First-principles data

With HSE06, we obtain for MgBe2S3 (R3m) a heat of formation of -1.19 eV atom⁻¹. Calculations on a (10-11) slab of δ′-NbN with r²SCAN yield a surface formation energy of 2.40 J m-2. With r²SCAN+rVV10, we obtain for Cs2Ag2Cu2TaVTe8 (P2) a heat of formation of -0.49 eV atom⁻¹. With HSE06, we obtain for ordered Mg0.25Cd0.5Zn0.25Sb (P2_1) a heat of formation of -0.16 eV atom⁻¹. With r²SCAN+U, we obtain for Zn10Ni3O16 (Cmce) a site magnetic moment (max.) of 0.77 Bohr magnetons, a volume magnetization μ0M of 0.01 T, an unsigned degree of spin polarisation at EF of 60 % and an energy of the lowest non-ferromagnetic order relative to the ferromagnetic state of 9 meV per magnetic atom. With r²SCAN, we obtain for Sc3ZnB5 (Cmcm) a calculated density of 4.22 g/cm³, an E_hull (compound itself excluded from the hull) of 52 meV per atom, an E_coh per atom of 5.71 eV atom⁻¹ and a DOS at EF of 0.28 per eV per atom. Calculations on a (1 1 0) slab of ordered GeSe0.5S0.5 (Pmc2_1) with r²SCAN yield a surface formation energy of 0.26 J m-2. Calculations on Mn3FeGe2 (Ibam) with r²SCAN yield a mean atomic volume of 14.6 A^3/atom. With r²SCAN, we obtain for ordered Mg0.25Hg0.25Cd0.5S (I-42m) a mean atomic volume of 24.8 A^3/atom. With r²SCAN+rVV10, we obtain for MgCd2Te3 (Cc) a mean atomic volume of 34.2 A^3/atom. Calculations on PtSe (P42/mmc) with r²SCAN+D4 yield a shear modulus μ of 24 GPa and an elastic modulus (E) of 68 GPa. Calculations on ZnPt3O6 (Cmmm) with r²SCAN yield a shear modulus μ of 68 GPa and an elastic modulus (E) of 186 GPa. With HSE06 with spin-orbit coupling, we obtain for Y3ZrO6 (R-3) a HSE06 VBM valley splitting of 0.000 meV, a proportion of Rashba-type spin texture at the CB edge calculated with HSE06 of 0.00 % and a relative weight of the Rashba component in the HSE06 valence-band-edge spin texture of 0.00 %. Calculations on K2AgAu2 (Cmce) with r²SCAN+rVV10 yield a heat of formation of -0.20 eV atom⁻¹. With r²SCAN+rVV10, we obtain for LaIrC2 (P4_1) a heat of formation of -0.42 eV atom⁻¹. With r²SCAN, we obtain for LuSc2Pt3 (Cmmm) a B0 of 145 GPa. Calculations on TlCu2TaTe4 (Ama2) with r²SCAN+rVV10 yield a total magnetic moment per atom of 0.00 Bohr magnetons per atom. With r²SCAN, we obtain for Cs3VO4 (Pmmn) a heat of formation of -2.35 eV atom⁻¹. With AMSET (on r²SCAN's bands), we obtain for As2TeO8 (P2_1/c) (wavelength: 266, thickness: 1200, diameter: 40, bias: 3, gap: HSE06, bands: semilocal) an electron mobility in the photodiode of 95.5 cm2/V·s and a μh (photodiode) of 4.9 cm2/V·s. Calculations on FeInSn2O6 (R3) with r²SCAN yield a total magnetic moment per atom of 0.38 Bohr magnetons per atom. Calculations on a (0001) slab of Pt2Al3O6H (P-3m1) with r²SCAN+D4 yield a surface formation energy of 0.89 J m-2. With r²SCAN+U, we obtain for ordered W0.125Mo0.875O3 (Cm) a calculated density of 4.81 g/cm³ and an E_hull (compound itself excluded from the hull) of 4 meV per atom. Calculations on Cu4AgBe3 (P4/mmm) (spin-orbit: if heavy) with isotropic Eliashberg theory in r²SCAN yield an isotropic Eliashberg Tc (r2SCAN, SOC-corrected where applicable) of 0.0 K. With Meep, on r²SCAN+U with the gap of HSE06, we obtain for Bi2MoO6 (Pca21) a wire-grid polarizer extinction ratio at 248 nm of 27.2 dB and a WGP transmittance at 248 nm of 41 %. With r²SCAN+U, we obtain for the (11-23) surface of NiMnAl2O6 (R3) a surface formation energy of 1.78 J m-2. Calculations on CoTaO4 (I4_1md) (NM calculation) with r²SCAN+U yield a mean atomic volume of 10.3 A^3/atom. Calculations on KSr2Ca2Pt4Zn2P6 (P-3m1) with r²SCAN yield a heat of formation of -1.01 eV atom⁻¹. With r²SCAN, we obtain for a (1 0 0) slab of Fe3Ni3B2 (P2_1) a surface formation energy of 2.50 J m-2. With r²SCAN, we obtain for CoGaV3Se8 (R3m) a phonon mean free path at 50% cumulative lattice thermal conductivity at 300 K (BTE, r2SCAN) of 85.2 nm and a τ_4ph⁻¹/τ_tot⁻¹ for heat-carrying modes (r2SCAN-BTE, T = 300 K) of 3.0 %. Calculations on LiCaMgSbTe (P3m1) with r²SCAN yield a total magnetic moment per atom of 0.00 Bohr magnetons per atom. With r²SCAN, an upper bound, we obtain for tetragonal PbTiO3 (P4mm) a ferroelectric double-well depth of 29.7 meV per atom and a ferroelectric switching barrier of 29.7 meV per atom. With r²SCAN, we obtain for KBiTe2 (R-3m) (carriers: electrons, per-atom: 0.05) a r2SCAN-calculated critical temperature for superconductivity at an electron doping level of 0.05 per atom of 0.1 K, an anisotropic Tc at a doping of 0.05 electrons per atom (r2SCAN) of 0.2 K, an EPC constant λ at an n-type doping level of 0.05 electrons/atom (r2SCAN) of 0.39 and a logarithmic average phonon frequency ω_log at a doping of 0.05 electrons per atom in r2SCAN of 4.6 meV.